Simulation summary

Formula	Case	Method	Remark	Result
hydroxylated m-ZrO2(-111), bridging OH coverage 4.5 nm⁻²	reaction HfCp(OMe)3 → Hf(C5H5)(OMe)2* + OMe* (with one of the surface's OH pulled off it and onto the Hf; HfCp(OMe)3 = (cyclopentadienyl)trimethoxohafnium), 1.33 nm² cell	r2SCAN+rVV10	-	Hf–O separation at the saddle point for the bond that forms 2.08 Å; O–Zr separation at the saddle point for the bond that forms 2.06 Å; dTS(Hf–O) of the bond cleaved in the reaction 3.00 Å; lower bound for the imaginary normal-mode frequency of the first-order saddle point 35 1/cm
bare bixbyite In2O3(111)	reaction Hf(NMe2)4 → Hf(NMe2)3* + NMe2* (dissociative adsorption), 1.78 nm² cell	r2SCAN+rVV10	the saddle covers only a later part of the step	TS distance between the Hf and O atoms that become bonded 1.96 Å; TS distance between the N and In atoms that become bonded 2.20 Å; TS bond length of the Hf–N bond that is cleaved 2.79 Å; lower bound on the size of the imaginary frequency along the reaction coordinate at the TS 20 1/cm
amorphous HfO2 with 6.7 OH per nm²	reaction HfCp(OMe)3 → Hf(C5H5)(OMe)2* + OMe* (HfCp(OMe)3 = (cyclopentadienyl)trimethoxohafnium), 1.19 nm² cell	r2SCAN+rVV10	one patch of a glass that a learned potential made	Hf-O distance at the transition state (a bond that the reaction forms, shorter of two) 2.06 Å; Hf-O distance at the transition state (a bond that the reaction forms, longer of two) 2.25 Å; dTS(Hf–O) of the bond cleaved in the reaction 3.13 Å; lower bound for the imaginary normal-mode frequency of the first-order saddle point 65 1/cm
OH-terminated amorphous Al2O3 (7.2 OH nm⁻²)	reaction HfCl4 → HfCl3* + Cl*, 1.11 nm² cell	r2SCAN+rVV10	one patch of a glass that a learned potential made; other bonds change too; the slab has a lower form	Hf–O separation at the saddle point for the bond that forms 2.27 Å; Cl–Al separation at the saddle point for the bond that forms 2.16 Å; dTS(Hf–Cl) of the bond cleaved in the reaction 3.43 Å; lower bound for the imaginary normal-mode frequency of the first-order saddle point 38 1/cm
low-cristobalite SiO2(101) with 4.9 single silanol groups per square nanometre	reaction O-Hf(NEtMe)3* + H2O2 → O-Hf(NEtMe)2(OOH)* + HNEtMe (co-reactant's ligand exchange; following O-H* + Hf(NEtMe)4 → O-Hf(NEtMe)3* + HNEtMe; the grafted Hf is bonded to one O and one OH of the surface), 1.63 nm² cell	r2SCAN+rVV10	-	TS distance between the Hf and O atoms that become bonded 2.34 Å; TS distance between the H and O atoms that become bonded 1.51 Å; TS distance between the H and N atoms that become bonded 1.41 Å; transition-state interatomic distance of the O–H bond broken in the reaction, smaller of two values 1.02 Å; TS bond length of the longer of the two O–H bonds that are cleaved 1.11 Å; TS bond length of the Hf–N bond that is cleaved 2.14 Å
bare rutile SnO2(110)	reaction HfCl4 → HfCl3* + Cl* (dissociative adsorption), 1.29 nm² cell	r2SCAN+rVV10	sensitive to the slab's thickness; the saddle may be that of another motion	TS distance between the Hf and O atoms that become bonded 2.07 Å; TS distance between the Cl and Sn atoms that become bonded 2.37 Å; TS bond length of the Hf–Cl bond that is cleaved 3.24 Å; lower bound on the size of the imaginary frequency along the reaction coordinate at the TS 29 1/cm
bare β-Ga2O3(010)	reaction Hf(NMe2)4 → Hf(NMe2)3* + NMe2* (dissociative adsorption), 1.37 nm² cell	r2SCAN+rVV10	the saddle may be that of another motion	TS distance between the Hf and O atoms that become bonded 2.00 Å; TS distance between the N and Ga atoms that become bonded 1.88 Å; TS bond length of the Hf–N bond that is cleaved 4.07 Å; lower bound on the size of the imaginary frequency along the reaction coordinate at the TS 55 1/cm